When Cu2AgAu4 [Pbam] is calculated with r2SCAN meta-GGA, the ε2 at 3 eV excluding the intraband (Drude) term is 8.7 and the ε2 at 5 eV excluding the intraband (Drude) term is 4.2.
When Mg4Ag5Al [P4/mmm, #123] is calculated with r2SCAN meta-GGA, the ε2 at 0.5 eV excluding the intraband (Drude) term is 42, the ε2 at 0.75 eV excluding the intraband (Drude) term is 16, the ε2 at 1 eV excluding the intraband (Drude) term is 7.4, the ε2 at 1.25 eV excluding the intraband (Drude) term is 10, the ε2 at 1.5 eV excluding the intraband (Drude) term is 13 and the ε2 at 2 eV excluding the intraband (Drude) term is 25.
When Y2PdZn [P4/mmm, #123] is calculated with r2SCAN meta-GGA, the ε2 at 3 eV excluding the intraband (Drude) term is 7.0 and the ε2 at 5 eV excluding the intraband (Drude) term is 8.2.
We ran r2SCAN meta-GGA on MgZn2Al [P4/mmm, #123] and found that its ε2 at 0.5 eV excluding the intraband (Drude) term is 84, its ε2 at 0.75 eV excluding the intraband (Drude) term is 47, its ε2 at 1 eV excluding the intraband (Drude) term is 52, its ε2 at 1.25 eV excluding the intraband (Drude) term is 36, its ε2 at 1.5 eV excluding the intraband (Drude) term is 23 and its ε2 at 2 eV excluding the intraband (Drude) term is 29.
When Zr4Ge2CN [P-3m1, #164] is calculated with r2SCAN meta-GGA, the ε2 at 0.5 eV excluding the intraband (Drude) term is 48, the ε2 at 0.75 eV excluding the intraband (Drude) term is 34, the ε2 at 1 eV excluding the intraband (Drude) term is 26, the ε2 at 1.25 eV excluding the intraband (Drude) term is 21, the ε2 at 1.5 eV excluding the intraband (Drude) term is 19 and the ε2 at 2 eV excluding the intraband (Drude) term is 17.
When ordered Sn0.2Ge0.8Se [C2/m, #12] is calculated with r2SCAN meta-GGA, the ε2 at 3 eV excluding the intraband (Drude) term is 23 and the ε2 at 5 eV excluding the intraband (Drude) term is 3.6.
When Am2Ta2O7 [Fd-3m, #227] is calculated with r2SCAN meta-GGA, the ε2 at 3 eV excluding the intraband (Drude) term is 2.4 and the ε2 at 5 eV excluding the intraband (Drude) term is 1.2.
We ran r2SCAN meta-GGA on YCu2P2 [P-3m1, #164] and found that its ε2 at 3 eV excluding the intraband (Drude) term is 8.0 and its ε2 at 5 eV excluding the intraband (Drude) term is 8.8.
When Dy2MgSi2 [P4/mbm, #127] is calculated with r2SCAN meta-GGA, the ε2 at 3 eV excluding the intraband (Drude) term is 14 and the ε2 at 5 eV excluding the intraband (Drude) term is 9.2.
When ErAu3Al7 [R-3c, #167] is calculated with r2SCAN meta-GGA, the ε2 at 3 eV excluding the intraband (Drude) term is 22 and the ε2 at 5 eV excluding the intraband (Drude) term is 7.0.
We ran r2SCAN meta-GGA on Mo4Al [I4/m, #87] and found that its ε2 at 3 eV excluding the intraband (Drude) term is 25 and its ε2 at 5 eV excluding the intraband (Drude) term is 15.
We ran r2SCAN meta-GGA on ScRh6As4 [P-6m2, #187] and found that its ε2 at 3 eV excluding the intraband (Drude) term is 16 and its ε2 at 5 eV excluding the intraband (Drude) term is 8.8.
We ran r2SCAN meta-GGA on Sc4NiGe8 [Pmm2] and found that its ε2 at 3 eV excluding the intraband (Drude) term is 17 and its ε2 at 5 eV excluding the intraband (Drude) term is 10.
When La2Pd3P [Fmmm, #69] is calculated with r2SCAN meta-GGA, the ε2 at 3 eV excluding the intraband (Drude) term is 12 and the ε2 at 5 eV excluding the intraband (Drude) term is 8.4.
We ran r2SCAN meta-GGA on Mg8PtBi2 [C2/m, #12] and found that its ε2 at 0.5 eV excluding the intraband (Drude) term is 43, its ε2 at 0.75 eV excluding the intraband (Drude) term is 40, its ε2 at 1 eV excluding the intraband (Drude) term is 33, its ε2 at 1.25 eV excluding the intraband (Drude) term is 28, its ε2 at 1.5 eV excluding the intraband (Drude) term is 24 and its ε2 at 2 eV excluding the intraband (Drude) term is 19.
When SrGaGe2 [P-3m1] is calculated with r2SCAN meta-GGA, the ε2 at 3 eV excluding the intraband (Drude) term is 25 and the ε2 at 5 eV excluding the intraband (Drude) term is 8.8.
We ran r2SCAN meta-GGA on La3Mg7Cu4 [C2/m, #12] and found that its ε2 at 3 eV excluding the intraband (Drude) term is 6.5 and its ε2 at 5 eV excluding the intraband (Drude) term is 5.0.
When SrAg3In2 [P6_3/mmc, #194] is calculated with r2SCAN meta-GGA, the ε2 at 3 eV excluding the intraband (Drude) term is 9.4 and the ε2 at 5 eV excluding the intraband (Drude) term is 3.9.
When Sr2N [R-3m] is calculated with r²SCAN+rVV10, the ε2 at 0.5 eV excluding the intraband (Drude) term is 0.00, the ε2 at 0.75 eV excluding the intraband (Drude) term is 0.00, the ε2 at 1 eV excluding the intraband (Drude) term is 0.00, the ε2 at 1.25 eV excluding the intraband (Drude) term is 0.00, the ε2 at 1.5 eV excluding the intraband (Drude) term is 0.68 and the ε2 at 2 eV excluding the intraband (Drude) term is 3.7.
When Sr3Au8Al3 [C2/m, #12] is calculated with r2SCAN meta-GGA, the ε2 at 0.5 eV excluding the intraband (Drude) term is 93, the ε2 at 0.75 eV excluding the intraband (Drude) term is 63, the ε2 at 1 eV excluding the intraband (Drude) term is 41, the ε2 at 1.25 eV excluding the intraband (Drude) term is 27, the ε2 at 1.5 eV excluding the intraband (Drude) term is 23 and the ε2 at 2 eV excluding the intraband (Drude) term is 13.
We ran r2SCAN meta-GGA on ZrNb2Pd9 [I4/mmm] and found that its ε2 at 3 eV excluding the intraband (Drude) term is 34 and its ε2 at 5 eV excluding the intraband (Drude) term is 8.4.
When Y6Se5 [C2/m, #12] is calculated with r²SCAN+rVV10, the ε2 at 3 eV excluding the intraband (Drude) term is 3.6 and the ε2 at 5 eV excluding the intraband (Drude) term is 4.4.
We ran r2SCAN meta-GGA on Nb3W3Mo2 [Immm, #71] and found that its ε2 at 0.5 eV excluding the intraband (Drude) term is 47, its ε2 at 0.75 eV excluding the intraband (Drude) term is 35, its ε2 at 1 eV excluding the intraband (Drude) term is 31, its ε2 at 1.25 eV excluding the intraband (Drude) term is 33, its ε2 at 1.5 eV excluding the intraband (Drude) term is 30 and its ε2 at 2 eV excluding the intraband (Drude) term is 22.
When hafnium digermanide [P6_222, #180] is calculated with r2SCAN meta-GGA, the ε2 at 3 eV excluding the intraband (Drude) term is 17 and the ε2 at 5 eV excluding the intraband (Drude) term is 13.